{"formula": "monoclinic HfO2", "sg": "P21/c", "case": "C on O's site next to Sc on Hf's site, charge +2, spin 1/2, on the O site with 3 Hf at a mean 2.08 Å, about C1 symmetry, nucleus: Hf with 6 O at 2.07 to 2.20 Å and 1 C at 2.29 Å, 2.29 Å from the atom with the most spin", "xc": "r²SCAN on HSE06 geometries", "remark": "the isotropic part lacks core polarization", "isotropic ¹⁷⁷Hf hyperfine coupling a [MHz]": 35.1, "axial ¹⁷⁷Hf hyperfine coupling b (A∥ = a + 2b) [MHz]": 11.3}
{"formula": "4H-SiC", "case": "defect pair of Cl on the C site and Ti on the Si site (Cl_C–Ti_Si), 4H polytype, charge +1, spin 1, on the quasi-cubic site of C and the quasi-cubic site of Si, about Cs symmetry, nucleus: Si with 4 C at 1.89 to 1.90 Å and 1 Si at 2.62 Å, 5.75 Å from the atom with the most spin, mean of 2 alike", "xc": "r²SCAN on HSE06 geometries", "remark": "the ground state is unsure", "net spin on the atom (in its Voronoi cell) [electrons]": 0.062}
{"formula": "HfZrO4", "sg": "Pc", "case": "Al on Zr's site next to Y on Hf's site, polar orthorhombic phase, Hf and Zr in alternate (001) planes, charge 0, atom: Al with 6 O at 1.84 to 2.08 Å, part of the defect", "xc": "PBEsol ΔSCF on r²SCAN geometries", "remark": "such values missed their lab check, which had only other elements", "core-level Al 2p binding-energy shift (relative to Al on Hf's site at charge -1) [eV]": 0.14}
{"formula": "bare Cu2O(111)", "case": "C atom (in C3H7Cl2Si; bonded to 3 H and C) of reacted Si(nPr)Cl3 (split into C3H7Cl2Si (on Cu and O) and Cl (on Cu)), coverage 0.81 per nm²", "xc": "HSE06 ΔSCF on r²SCAN+rVV10 geometries", "remark": "its lab check passed, but had no case like this; another termination may be more stable; the surface is metastable, as it has a lower form; includes a rearrangement of the slab; other products may be lower", "core-level C 1s binding energy (from the vacuum level of the adsorbate-free surface, calibrated to one measured line) [eV]": 289.80}
{"formula": "P diffusion along the coincidence interface of Rh(111) with Al-terminated α-Al₂O₃(0001)", "case": "3:1 surface unit cells, twist angle 30°, in-plane strain in Al₂O₃ of -2.2% and -2.2%", "xc": "RPBE", "remark": "the same calculation in r2SCAN missed its lab check; an idealized interface; the cell's two interfaces act on each other across the thin layer", "segregation energy from its most stable site in bulk Rh (negative if bound) [eV]": -0.90}
{"formula": "non-crystalline silicon oxycarbide containing 9 atom % C but no H (simulation cell Si₄₂C₁₀O₆₄)", "case": "reaction Si-C + HCl → Si-Cl + H-C of one molecule with one Si-C bond, at one 1.89 Å bond picked as typical, with the attacked Si bonded to 2 O and 2 C, and the leaving C to 4 Si at angles of 82°, 112° and 120° to the bond, at the transition state", "xc": "r²SCAN+rVV10", "remark": "the glass is a bond-switching model", "imaginary wavenumber with the rest of the glass held still [cm-1]": 1041, "distance from the attacked Si to the leaving C [Å]": 2.12, "distance from the attacked Si to the molecule's Cl [Å]": 2.70, "distance from the molecule's Cl to the transferred H [Å]": 1.75, "distance from the leaving C to the transferred H [Å]": 1.39}
{"formula": "NiAl", "sg": "Pm3̄m", "case": "F_Ni–O_Ni defect pair, with both F and O off-center,, CsCl structure type, 108-site cell, pair separation 2.40 Å (site separation 2.86 Å), no common host neighbour, F with 2 Al neighbours, O with 4 Al neighbours", "xc": "r²SCAN", "change in the relaxation volume on pairing [Å³]": -1.5, "largest displacement of a host atom [Å]": 0.26, "Bader charge of F [e]": -1.00, "shortest F-Al distance [Å]": 1.87, "displacement of F off the lattice site [Å]": 0.97, "Bader charge of O [e]": -1.78}
{"formula": "one I atom filling a monovacancy 2.3 Å beneath the Ru(101̄1) surface", "xc": "BEEF-vdW on rescaled rev-vdW-DF2 geometries", "remark": "the same calculation in rev-vdW-DF2 missed its lab check on pure metals", "substitution energy (I taken from gaseous HI minus ½ H2, Ru returned to solid Ru) [eV]": 3.82, "segregation energy (from the like site 4.4 Å deep, negative if this site is favored) [eV]": 0.24}
{"formula": "(101) surface of α-cristobalite SiO₂ with a single-silanol density of 4.9 nm⁻²", "case": "O atom (in CrHO3; bonded to Cr; one of 2 alike) of the adsorbed product of the step O-CrO2Cl* + H2O → O-CrO2(OH)* + HCl (earlier: CrO2Cl2 binds at O-H and loses Cl as HCl), surface coverage 0.61 nm⁻²", "xc": "HSE06 ΔSCF on r²SCAN+rVV10 geometries", "remark": "not checked against measurements; the product may have lower forms; less sure, as electrons probably drifted into a level that the hole pulls down", "core-level O 1s binding-energy shift (relative to O bonded to Cr in gaseous CrO2Cl2) [eV]": -1.46}
{"formula": "A-La₂O₃", "case": "defect pair of Hf on the La site and Sr on the La site (Hf_La–Sr_La), charge +1, spin 1/2, about C1 symmetry, nucleus: La with 8 O at 2.34 to 2.86 Å, 2.81 Å from the atom with the most spin", "xc": "DD-PBE0 on HSE06 geometries", "remark": "a lower, rearranged state exists; the isotropic part lacks core polarization", "isotropic ¹³⁹La hyperfine coupling a [MHz]": -14.4, "axial ¹³⁹La hyperfine coupling b (A∥ = a + 2b) [MHz]": -1.14}
{"formula": "sinoite (Si₂N₂O)", "case": "defect pair of B on the Si site and P on the Si site (B_Si–P_Si), charge -1, spin 1/2, about C1 symmetry, nucleus: O with 1 Si at 1.63 Å and 1 P at 1.65 Å, 1.65 Å from the atom with the most spin", "xc": "r²SCAN on HSE06 geometries", "remark": "this charge is never the stable one; in a test radical the isotropic part was over 25% off the all-electron value", "isotropic ¹⁷O hyperfine coupling a [MHz]": -131, "axial ¹⁷O hyperfine coupling b (A∥ = a + 2b) [MHz]": -14.7}
{"formula": "bare zinc-blende ZnS(110)", "case": "surface Zn atom (bonded to 3 S, and to Cl of the adsorbate; 0.3 Å below the adsorbate-free surface's top heavy atom) beside intact adsorbed SiMe3Cl, surface coverage 0.82 nm⁻²", "xc": "PBEsol ΔSCF on r²SCAN+rVV10 geometries", "remark": "its lab check passed, but had no case like this", "core-level Zn 2p3/2 binding-energy shift (relative to the substrate's own line) [eV]": 0.06}